[DFT-HSE06] InCdTiCl6 in P312: largest local magnetic moment (spin contribution) = 0.889 Bohr magnetons
[DFT-r2SCAN] rhombohedral B₂O₆ScV in R3̄: largest local magnetic moment (spin contribution) = 1.577 Bohr magnetons
[DFT-HSE06] CrZrN2 in C2/m, spins up-up-down: largest local magnetic moment (spin contribution) = 2.583 Bohr magnetons
[DFT-PBEsol] CsK2MnS4 in I-42m: largest local magnetic moment (spin contribution) = 1.634 Bohr magnetons